Simulation summary

[r²SCAN] Hg2NiWO6 (P1): net spin moment = 0.00 μB/atom
[r²SCAN] Co6Fe6H5Ni4 (R3m): net spin moment = 1.38 μB/atom
[r²SCAN] B4W5 (P-4m2): net spin moment = 0.00 μB/atom
[PBE] BF4K (R3m): net spin moment = 0.00 μB/atom
[r²SCAN] F13Pd2Tl5 (Cmmm): net spin moment = 0.00 μB/atom
[r2SCAN+rVV10] Hg3Li2S4 (Cm): net spin moment = 0.00 μB/atom
[r2SCAN+rVV10] Cd2Cl5ITl2 (Imm2): net spin moment = 0.00 μB/atom
[r²SCAN] BaMgS2 (P2_12_12_1): net spin moment = 0.00 μB/atom
[r²SCAN] Ca2Ge3Ru4Zn (I4/mmm): net spin moment = 0.00 μB/atom
[r²SCAN] LaY3O6 (R3): net spin moment = 0.00 μB/atom
[r²SCAN] Ge2Sr (P6_3/mmc): net spin moment = 0.00 μB/atom
[r²SCAN] Au2Hf (I4/mmm): net spin moment = 0.06 μB/atom
[r2SCAN+rVV10] Ce2(CN2)N2 (P-3m1): net spin moment = 0.00 μB/atom
[PBE0] F6KMg2Rb (P4/mmm): net spin moment = 0.00 μB/atom
[r2SCAN+U] Ba2Co2O5 (Ama2): net spin moment = 0.00 μB/atom
[r²SCAN] CsRbO (R-3m): net spin moment = 0.00 μB/atom
[r2SCAN+U] Cr3Li4O8 (C2): net spin moment = 0.40 μB/atom
[r2SCAN+U] CuVF6 (P4/mmm): net spin moment = 0.00 μB/atom
[r²SCAN] LiNbO3-type FeO3Sc: net spin moment = 0.00 μB/atom
[r2SCAN+U] Mn9O10 (Cm): net spin moment = 0.00 μB/atom
[r²SCAN] Co2FeIr5 (I4/mmm): net spin moment = 0.00 μB/atom
[HSE06] CaFeO(AsO4) (C2/c): net spin moment = 0.00 μB/atom
[HSE06+D3] Hg2Li2S3 (I2_13): net spin moment = 0.00 μB/atom
[r2SCAN+rVV10] TiO(OH)2·H2O (Cm): net spin moment = 0.00 μB/atom